DFT results

With HSE06 ΔSCF on r²SCAN+rVV10 geometries, we obtain for a surface Hf atom (bonded to 6 O, and to N of the adsorbate; 0.8 Å below the adsorbate-free surface's top heavy atom) beside the adsorbed product of the step SiH2(NEt2)2 → SiH2(NEt2)* + NEt2* on HfO₂(1̄11) (monoclinic, clean surface) (surface concentration Γ = 0.76 nm⁻²) (remark: its lab check passed, but had no case like this; the product may have lower forms; less sure for a transition metal in a compound) a core-level Hf 4f7/2 binding-energy shift (relative to the substrate's own line) of -0.34 eV.